Simulation summary

Q: What does r2SCAN ΔSCF on r2SCAN+rVV10 geometries give for a surface Hf atom (bonded to 6 O, and to N of the adsorbate; 1.4 Å below the adsorbate-free surface's top heavy atom) beside intact adsorbed Sn(NMe2)4 on OH-terminated amorphous HfO2 (6.7 OH nm⁻²) (0.84 nm⁻² coverage) (remark: its lab check passed, but had no case like this; one small patch, and a learned potential made the glass; at best metastable, as a reacted form is lower; a bond of the surface opens; less sure for a transition metal in a compound)?
A: The core-level Hf 4f7/2 binding-energy shift (relative to the substrate's own line) is 0.56 eV, the initial-state part of the Hf 4f7/2 shift (relative to the substrate's own line) is 0.44 eV and the final-state (screening) part of the Hf 4f7/2 shift (relative to the substrate's own line) is 0.12 eV.

Q: What does HSE06 ΔSCF on r2SCAN+rVV10 geometries give for a Hf atom (in C6H20HfN3O3Sn; bonded to 3 O and N, and to 2 O of the surface) of the adsorbed product of the step Hf-O-H* + Sn(NMe2)4 → Hf-O-Sn(NMe2)3* + HNMe2 (earlier: HfCl4 binds at O-H and loses Cl as HCl, then H2O replaces the grafted group's Cl with OH, releasing HCl (three times)) on low-cristobalite SiO2 (101) facet terminated by single silanols at 4.9/nm² (0.61 nm⁻² coverage) (remark: not checked against measurements; the product may have lower forms; less sure for a transition metal in a compound)?
A: The core-level Hf 4f7/2 binding-energy shift (relative to Hf bonded to 4 Cl in gaseous HfCl4) is -1.99 eV.